Simulation summary

francium molybdenum fluoride FrMoF6 [Immm] by r2SCAN+U => ⟨V_Bader⟩(Fr) 42.2 Å^3, ⟨V_Bader⟩(Mo) 8.9 Å^3, ⟨V_Bader⟩(F) 17.0 Å^3
SrZn6Ga4 intermetallic [P-6m2] by r2SCAN => volume 17.6 Å^3/atom
Ti3SiN2 [P63/mmc] by HSE06 => calculated Eg 0.00 eV
Ba8PtAgAu2 intermetallic [P2/m] by r2SCAN => calculated band gap including spin-orbit coupling 0.00 eV
Sr3CaCu [P21/m] by r2SCAN => D(EF) 0.71 per eV per atom
Hf3Fe2Ag [P4/mmm] by r2SCAN => average net Bader charge per Hf atom 1.26 e, average net Bader charge per Fe atom -1.34 e, average net Bader charge per Ag atom -1.08 e
Ti8Al2C3N3 [P-3m1] by r2SCAN => n(Ti 3d) per atom summed over filled states 2.7, centre of gravity of the occupied Ti 3d states with respect to the Fermi energy -2.95 eV, n(Al 3p) per atom summed over filled states 2.3, centre of gravity of the occupied Al 3p states with respect to the Fermi energy -2.71 eV, n(C 2p) per atom summed over filled states 3.3, centre of gravity of the occupied C 2p states with respect to the Fermi energy -3.28 eV
alpha-Tl4CrI6 by r2SCAN+U+rVV10 => electron effective mass 0.90 m_0
CsInUBr6 [P-31c] by r2SCAN+U shifted to the HSE06 gap => calculated onset–gap separation (E_onset − E_gap) 0.03 eV, lowest photon energy with direct absorption coefficient α_dir ≥ 10 μm⁻¹ 4.01 eV, direct optical absorption coefficient α at λ = 589 nm 0.00 per μm, ideal solar cell efficiency for a 0.5 μm thick absorber with direct absorption only 7.1 %
MgCo4In intermetallic [F-43m] by r2SCAN => n(Co 3d) per atom summed over filled states 7.8, centre of gravity of the occupied Co 3d states with respect to the Fermi energy -2.84 eV, n(In 5s) per atom summed over filled states 1.4, centre of gravity of the occupied In 5s states with respect to the Fermi energy -6.71 eV, n(In 5p) per atom summed over filled states 3.0, centre of gravity of the occupied In 5p states with respect to the Fermi energy -3.77 eV
KSn(SO4)F [P-1] by r2SCAN => elastic stiffness C11 23.7 GPa, elastic stiffness C12 16.8 GPa, elastic stiffness C13 11.9 GPa, elastic stiffness C22 60.1 GPa, elastic stiffness C23 10.0 GPa, elastic stiffness C33 36.0 GPa
yttrium gold silicide Y2AuSi [Amm2] by r2SCAN => calculated band gap including spin-orbit coupling 0.00 eV
ordered K0.5Li0.5CuSe [P-3m1] by r2SCAN => magnitude of e²qQ/h at the Li site 0.017 MHz, highest nuclear quadrupole resonance frequency of lithium 0.009 MHz, principal component of the electric field gradient at the copper site 6.96 ×10²¹ V/m², asymmetry parameter of the electric field gradient at Cu 0.00, magnitude of e²qQ/h at the Cu site 37.0 MHz, highest nuclear quadrupole resonance frequency of copper 18.5 MHz
Ti5CrGa2 intermetallic [P-4m2] by r2SCAN => n(Ga 4p) per atom summed over filled states 2.8, centre of gravity of the occupied Ga 4p states with respect to the Fermi energy -2.57 eV
RaAl2Cl8 [P2/c] by r2SCAN+rVV10 => n(Al 3p) per atom summed over filled states 1.5, n(Cl 3p) per atom summed over filled states 5.5, chlorine 3p band centre (filled states only, valence band top at zero) -1.30 eV
barium zirconium ruthenium oxide Ba2ZrRuO6 [Fm-3m] by r2SCAN => net spin moment 0.20 Bohr magnetons per atom